Computed values

* amorphous InGaZnO4, O atom (bonded to 2 In and 1 Zn; 3.97 Å from the defect) at interstitial H (charge -1; as a hydroxyl; nearest metals Ga at 2.6 Å, Zn at 2.6 Å, Zn at 2.8 Å, In at 2.9 Å and In at 3.1 Å): LAK on r2SCAN geometries (remark: such values missed their lab check; a learned potential made the glass; metals trap two of the electrons, and in HSE06 such forms are almost never as stable as charge +1) NQCC C_Q for ¹⁷O 4.98 MHz